Calculated properties

Task: estimate the HSE06 result for Li<sub>2</sub>TlP (lithium thallium phosphide) in #225 (remark: doubtful: the gap is so narrow that the bands may be crossed or inverted).
Answer: computed direct band gap 0.136 eV

Q: What does PBEsol give for In<sub>2</sub>BP<sub>3</sub> in #119?
A: The lowest zone-center optical phonon frequency (negative if imaginary) is 51.71 cm-1.

Task: estimate the PBEsol result for YAgGe (yttrium silver germanide) in #186.
Answer: lowest zone-center optical phonon frequency (negative if imaginary) 91.88 cm-1

Q: What does HSE06 give for TaWS2Te2 in P3m1?
A: The computed band gap is 0.00 eV.

Q: What does r2SCAN give for TaPt<sub>5</sub> intermetallic in #65?
A: The lowest zone-center optical phonon frequency (negative if imaginary) is 91.59 cm-1.

Task: estimate the HSE06 result for In<sub>3</sub>Ga<sub>2</sub>P<sub>4</sub>Sb in #160 (+0.8% (0001) biaxial strain).
Answer: strain energy per atom 1.374 meV/atom and mean biaxial stress (tension positive) 1.070 GPa

Q: What does SCAN give for PdAuIn<sub>2</sub> intermetallic in #225 (at the lattice parameters of PdNiIn<sub>2</sub>)?
A: The density of states within about 0.2 eV of the Fermi energy is 0.223 states/eV per atom and the average band velocity magnitude at E<sub>F</sub> is 12.45 10⁵ m/s.

Task: estimate the optB86b-vdW result for CaAl<sub>2</sub>O<sub>4</sub> (monocalcium aluminate) in #11 (uniaxial [100] strain of +2.4%).
Answer: computed direct band gap 5.208 eV